First-principles data

Hf2GaBi3 [P-4m2], neutral O interstitial, 24-atom cell, from the pure elements by r2SCAN+D3(BJ)-ATM -> formation energy -3.2 eV
CaIn2Bi [P4/mmm, No. 123] by vdW-DF-C09 -> density of states within about 0.4 eV of the Fermi energy 0.451 states/eV per atom
BaZn2AlGe [I4mm], (100) surface, 8.9 Å film by MACE-MPA-0 (machine-learned potential) -> surface energy γ 0.7 J m-2
PdRh2Se4 [I41/amd] by DFT (PBEsol) -> density of states within about 0.4 eV of the Fermi energy 0.502 states/eV per atom
ordered ReO3-type FeZrF6, neutral vacant Fe site (Va_Fe), 32-site supercell by r2SCAN meta-GGA -> total spin magnetic moment of the cell 14 μ_B, largest local magnetic moment (spin contribution) 4.036 μ_B
InAl3P4(010) surface [Cm, No. 8], 5.9-Å-thick slab by DFT (PBEsol) -> surface energy γ 0.9 J m-2
Ta2Nb3V2N7 [P3m1, No. 156] by PET-OMAD-S (machine-learned potential) -> modulus of rigidity (Hill average) 207.2 GPa, VRH Young's modulus 508.0 GPa, C11 560.8 GPa, C12 168.5 GPa, C13 151.7 GPa, C33 725.9 GPa
In3Al5N8 [Cm, No. 8], Sn replacing Al (Sn_Al) (site 4 of 5), 1/10 substitution by DFT-LDA (remark: doubtful) -> total spin magnetic moment of the cell 0.000 μ_B, largest local magnetic moment (spin contribution) 0.000 μ_B
SnZnSeTe, neutral Se vacancy in a sheet, 36-atom cell by r2SCAN meta-GGA -> geometric thickness (center to center of the outermost atoms) 5.386 angstrom, average outward relaxation of the first-neighbor shell around the defect 0.953 angstrom, displacement d_max of the most displaced host atom 0.997 angstrom
FeIr2Pd [R-3m], (11-20) surface, 4.0 Å film by PBEsol+DMFT -> largest long-lived d-shell local moment in the paramagnetic state 2.443 μ_B, largest instantaneous d-shell magnetic moment 2.751 μ_B
SnSi3CGe3 [Pmm2, No. 25] by r2SCAN meta-GGA -> ΔHf 0.3 eV atom⁻¹
Ti2PdCu2 [P4/nmm], (110) surface, 4.5 Å film by HSEsol -> density of states within about 0.2 eV of the Fermi energy 0.557 states/eV per atom
Ti3Pt2PdZn2Al(010) surface [Amm2, No. 38], 6.4-Å-thick slab by r2SCAN meta-GGA -> mean nearest-neighbour (NN) spacing 2.592 angstrom, height difference between the highest and lowest nuclei in the film 4.621 angstrom, minimum interatomic distance 2.497 angstrom
SrCu12 [C2/m], neutral Cu vacancy (14-fold site), 26-atom cell, Cu-rich by PET-OMAD-S (machine-learned potential) -> formation energy 0.9 eV
ScZr2Zn3 [P4/mmm] by r2SCAN+D3(BJ)+SOC (remark: doubtful: it includes the strain energy of another functional's geometry) -> ΔHf -0.4 eV atom⁻¹
In5Sn6 [C2/m], (110) surface, 5.4 Å film by HSE06 hybrid DFT (remark: doubtful: it includes the strain energy of another functional's geometry) -> surface energy γ 0.3 J m-2
GeCu2O4 [C2/c, No. 15], F replacing O (F_O), 1/16 substitution by mBEEF (remark: doubtful) -> total spin magnetic moment of the cell 0.022 μ_B, largest local magnetic moment (spin contribution) 0.666 μ_B
VGa3 [I4/mmm, No. 139], Hg replacing Ga (Hg_Ga) (site 2 of 2), 1/27 substitution by vdW-DF3-opt2 -> density of states within about 0.4 eV of the Fermi energy 0.350 states/eV per atom
Be4CdTe5(100) surface [I-4m2, No. 119], 4.1-Å-thick slab by r2SCAN meta-GGA -> IP 5.1 eV
Nb3Pd(010) surface [Cmmm, No. 65], 4.4-Å-thick slab by r2SCAN meta-GGA -> surface energy γ 2.2 J m-2
Ca2Ru2BC [P4mm, No. 99] by MS-PBEl -> density of states within about 0.4 eV of the Fermi energy 0.524 states/eV per atom, CaRuB–CaRuC mixing energy (P4/nmm endmembers as reference) -7.812 meV per atom
Sc6Cu5Zn(010) surface [Cmmm, No. 65], 20.5-Å-thick slab by SG4 (remark: doubtful: it includes the strain energy of another functional's geometry) -> surface energy γ 1.5 J m-2
Ba5Pd2Bi [Fmmm, No. 69], neutral Pd self-interstitial (Pd_i), 32-site supercell by DFT (PBEsol) -> density of states within about 0.4 eV of the Fermi energy 0.776 states/eV per atom
ThPtIn [P-62m, No. 189] by PET-OMat-S (machine-learned potential) -> C44 59.04 GPa, ν (Hill average) 0.309, longitudinal wave speed cL in a polycrystal 3.737 km/s, polycrystalline transverse sound velocity 1.964 km/s, Debye characteristic temperature from elastic data 227.8 K
Pt3Ge [I4/mcm, No. 140] by AM05 -> density of states within about 0.4 eV of the Fermi energy 0.389 states/eV per atom
CsRbOsO4(100) surface [I-4, No. 82], 6.6-Å-thick slab by DFT (PBEsol) -> EA 2.4 eV
Y2C, (001) thin film, around 8 angstroms thick, outermost yttrium swapped out for scandium by DFT (PBEsol) -> mean nearest-neighbour (NN) spacing 2.299 angstrom, geometric thickness (center to center of the outermost atoms) 4.840 angstrom, shortest interatomic distance between a substituted site and the remainder of the film 2.206 angstrom
Ti2NbPd9 [P4/mmm], neutral Nb vacancy, 48-atom cell by r2SCAN+SOC (remark: doubtful) -> density of states within about 0.4 eV of the Fermi energy 0.578 states/eV per atom
CsRbTl2I4 [P2/m], Pb substituting for Tl (site 1 of 2), 1 in 8 by GW (G0W0@r2SCAN) -> computed energy of the lowest unoccupied state relative to the highest occupied state 2.230 eV
CrGaSe3 [P2_1/m, No. 11] by HSE06 hybrid DFT (remark: doubtful: it includes the strain energy of another functional's geometry) -> ΔHf -0.8 eV atom⁻¹
AlAs [P4_2/mnm, No. 136], Sn replacing As (Sn_As), 1/16 substitution by r2SCAN meta-GGA -> substitution energy 2.7 eV
NpS2 [P4/nmm, No. 129], Sb replacing S (Sb_S) (5-fold site), with 12.5% antimony by r2SCAN meta-GGA -> density of states within about 0.4 eV of the Fermi energy 0.672 states/eV per atom, spin polarisation in the vicinity of the Fermi level 44.14 %, total spin magnetic moment of the cell 12.26 μ_B, largest local magnetic moment (spin contribution) 3.293 μ_B